First-principles data

BLYP run on intermetallic Ti3Pt (space group No. 223), yttrium replacing platinum, 25% Y (remark: doubtful: the average over energy may be far from the value at the Fermi level itself, and can even change the other way) finished: density of states within about 0.4 eV of the Fermi level = 1.393 states/eV per atom
r2SCAN run on TiNi4Cu (space group F-43m), Hf substituting for Ti, 1 in 4 finished: density of states within about 0.4 eV of the Fermi level = 0.684 states/eV per atom
LDA run on TiVGe (titanium vanadium germanide) (space group No. 129), tin replacing germanium, 1 in 8 finished: density of states within about 0.4 eV of the Fermi level = 0.649 states/eV per atom
PBEsol run on NiAs-type AlP (space group P63/mmc), Pt substituting for Al, 1 in 18 finished: density of states within about 0.4 eV of the Fermi level = 0.143 states/eV per atom
r2SCAN+rVV10 run on intermetallic Fe5Pd7 (space group No. 12) finished: density of states within about 0.4 eV of the Fermi level = 0.648 states/eV per atom, spin polarisation near the Fermi level = -57.27 %, largest spin moment on one atom = 3.446 μB
BEEF-vdW run on Au8Ge (gold germanide) (space group No. 139), neutral germanium-on-gold antisite (next to 10 Au and 2 Ge), 27-atom cell finished: density of states within about 0.4 eV of the Fermi level = 0.328 states/eV per atom
PBEsol run on Pd2AgTe4 (space group Fd-3m), Na substituting for Ag, 1 in 8 finished: density of states within about 0.4 eV of the Fermi level = 0.575 states/eV per atom
PBEsol run on NbW2MoB4 (niobium tungsten molybdenum boride) (space group No. 38), aluminum replacing boron (site 1 of 3), 1 in 12 finished: density of states within about 0.4 eV of the Fermi level = 0.391 states/eV per atom
vdW-DF3-opt1 run on intermetallic Sr4PdZn3 (space group No. 25), gold replacing zinc (site 3 of 3), 1 in 12 finished: density of states within about 0.4 eV of the Fermi level = 0.677 states/eV per atom
PBEsol run on Y3Se2 (yttrium selenide) (space group No. 166) finished: density of states within about 0.4 eV of the Fermi level = 0.788 states/eV per atom
PBEsol run on In2Sn2BiSb (indium tin bismuth antimonide) (space group No. 6) finished: density of states within about 0.4 eV of the Fermi level = 0.446 states/eV per atom, energy of mixing from InSnSb and InSnBi in the P3m1 structure = 3.148 meV/atom
PBEsol run on intermetallic Mg4PdAg2 (space group No. 166), mercury replacing silver, 1 in 8 finished: density of states within about 0.4 eV of the Fermi level = 0.319 states/eV per atom
r2SCAN run on intermetallic CoCuAl (space group No. 156), neutral copper vacancy, 27-atom cell finished: density of states within about 0.4 eV of the Fermi level = 0.518 states/eV per atom, spin polarisation near the Fermi level = -32.32 %, net spin moment of the cell = 13.04 μB, largest spin moment on one atom = 1.559 μB
SOGGA run on Ba2IrAgC (barium iridium silver carbide) (space group No. 123) finished: density of states within about 0.4 eV of the Fermi level = 0.455 states/eV per atom
LDA run on Ti4C3N (space group No. 221), sulfur replacing nitrogen, 1 in 4 finished: density of states within about 0.4 eV of the Fermi level = 0.282 states/eV per atom
HSE06 run on Zr3CrAl2C2 (space group P3m1), neutral Zr vacancy (site 2 of 3), 32-atom cell finished: density of states within about 0.4 eV of the Fermi level = 0.362 states/eV per atom, spin polarisation near the Fermi level = -11.33 %, net spin moment of the cell = 10.04 μB, largest spin moment on one atom = 2.646 μB
HSE06 run on VPd5As (vanadium palladium arsenide) (space group No. 123), zinc replacing palladium (11-fold site), 1 in 20 finished: density of states within about 0.4 eV of the Fermi level = 0.263 states/eV per atom, spin polarisation near the Fermi level = 28.08 %, net spin moment of the cell = 10.08 μB, largest spin moment on one atom = 2.484 μB
r2SCAN run on Ti3AlCu12 (space group Fmm2) finished: density of states within about 0.4 eV of the Fermi level = 0.470 states/eV per atom, energy of mixing from TiCu3 and AlCu3 in the Pmmn structure = 15.61 meV/atom
PBEsol run on YPd6Bi (space group P4/mmm) finished: density of states within about 0.4 eV of the Fermi level = 0.408 states/eV per atom
N12 run on intermetallic MgZr6Sn (space group No. 187), gallium replacing tin, 1 in 6 finished: density of states within about 0.4 eV of the Fermi level = 0.983 states/eV per atom
HSE06 run on intermetallic MnAl11Au (space group No. 8) finished: density of states within about 0.4 eV of the Fermi level = 0.341 states/eV per atom
WC run on Hf2Ge (hafnium germanide) (space group No. 140), beryllium replacing germanium, 25% Be finished: density of states within about 0.4 eV of the Fermi level = 0.770 states/eV per atom
HISS run on intermetallic Ir4CuAl3 (space group No. 69) (remark: doubtful) finished: density of states within about 0.4 eV of the Fermi level = 0.200 states/eV per atom
r2SCAN+SOC run on TiSi2 (space group P3212), Zn substituting for Si, 1 in 18 finished: density of states within about 0.4 eV of the Fermi level = 0.461 states/eV per atom